{"compound": "AlN3ScY", "space_group": "Imm2, no. 44", "method": "DFT-PBE", "cell volume per atom [Å³/atom]": 11.8}
{"compound": "lithium nickel oxide (LiNiO2)", "space_group": "C2/m, no. 12", "system": "(100)-plane biaxial strain: +3%", "method": "MACE-MPA-0 (machine-learned potential)", "cell volume per atom [Å³/atom]": 9.2}